tetragonal ordered Sr0.5Ca0.5F2 [P4/mmm, #123]; GW (G₀W₀@PBE); calculated band gap 10.05 eV
Ti3NbB4 [Pm]; MACE-MPA-0 (machine-learned potential) (remark: without LO-TO splitting); highest Γ-point phonon frequency 621 cm^-1